First-principles data

With HSE06, we obtain for In2GaAs2Sb (P3m1) (-0.8% uniaxial strain along [0001]) a DOS within ~0.2 eV of E_F of 0.036 states/eV per atom.

Calculations on MoVSe4 (molybdenum vanadium selenide) (P-6m2) (on the lattice of MoVS4) with rVV10 yield a DOS within ~0.2 eV of E_F of 0.317 states/eV per atom, a spin polarisation near the Fermi level of -22.30 % and a largest local magnetic moment (spin contribution) of 0.707 μ_B.

Calculations on HfScTa4 (F-43m) with r2SCAN+rVV10+SOC yield a DOS within ~0.2 eV of E_F of 2.098 states/eV per atom.

Calculations on intermetallic ScNiAl (P-62m) with HSE12s yield a DOS within ~0.2 eV of E_F of 0.596 states/eV per atom.

With r²SCAN, we obtain for YB2 (Cmcm) a DOS within ~0.2 eV of E_F of 0.413 states/eV per atom, a polarization-averaged intraband plasma energy of 4.495 eV and a direction-averaged ρλ of 13.38 10⁻¹⁶ Ω m².

Calculations on HfCu2 (P6/mmm) (+1.5% biaxial strain in the (0001) plane) with SG4 yield a DOS within ~0.2 eV of E_F of 0.532 states/eV per atom, a ⟨v_F⟩ of 4.444 10⁵ m/s and an average in-plane stress (tensile positive) of 3.306 GPa.

With r²SCAN, we obtain for AlBAsSb (R3m) (at 2 GPa) a DOS within ~0.2 eV of E_F of 0.281 states/eV per atom and a ⟨v_F⟩ of 10.29 10⁵ m/s.

Calculations on intermetallic Mo2RhCo (Pmmm) (+1.2% uniaxial strain along [001]) with r²SCAN yield a DOS within ~0.2 eV of E_F of 0.579 states/eV per atom, a ⟨v_F⟩ of 5.080 10⁵ m/s, a strain energy per atom of 2.691 meV per atom and an applied uniaxial stress (σ > 0 for tension) of 5.149 GPa.

With HSE06, we obtain for MgAg2Zn3 (P6/mmm) (on the lattice of MgPd2Zn3) a DOS within ~0.2 eV of E_F of 0.224 states/eV per atom.

Calculations on intermetallic ScZrNi4Ga2 (P-6m2) with PBEsol yield a DOS within ~0.2 eV of E_F of 0.715 states/eV per atom, a modulus of rigidity (Hill average) of 58.06 GPa, an E_Hill of 154.3 GPa, an elastic tensor component C11 of 245.5 GPa, an elastic tensor component C12 of 127.0 GPa and an elastic tensor component C13 of 99.80 GPa.

Calculations on intermetallic AgAuSn (R-3m) with BEEF-vdW yield a DOS within ~0.2 eV of E_F of 0.317 states/eV per atom.

Calculations on intermetallic Lu2PdAg (P4/mmm) (on the lattice of Y2PdAg) with r²SCAN yield a DOS within ~0.2 eV of E_F of 0.645 states/eV per atom.

Calculations on intermetallic PtPd3 (P-6m2) (on the lattice of PtAu3) with LDA yield a DOS within ~0.2 eV of E_F of 2.552 states/eV per atom and a ⟨v_F⟩ of 2.180 10⁵ m/s.

Calculations on intermetallic Ca2AuAg (P4/mmm) with r²SCAN yield a DOS within ~0.2 eV of E_F of 0.685 states/eV per atom, a ⟨v_F⟩ of 6.358 10⁵ m/s, a polarization-averaged intraband plasma energy of 6.412 eV, an ab-plane unscreened plasma frequency of 6.508 eV, a c-axis unscreened plasma energy of 6.215 eV and a direction-averaged ρλ of 9.536 10⁻¹⁶ Ω m².

With HSE06, we obtain for TiMoCN (Pmm2) a DOS within ~0.2 eV of E_F of 0.424 states/eV per atom and a ⟨v_F⟩ of 3.266 10⁵ m/s.

Calculations on intermetallic VSn (R-3m) with r²SCAN yield a DOS within ~0.2 eV of E_F of 1.004 states/eV per atom, a ⟨v_F⟩ of 3.484 10⁵ m/s, a polarization-averaged intraband plasma energy of 4.675 eV, an ab-plane unscreened plasma frequency of 4.507 eV, a c-axis unscreened plasma energy of 4.994 eV and a direction-averaged ρλ of 10.02 10⁻¹⁶ Ω m².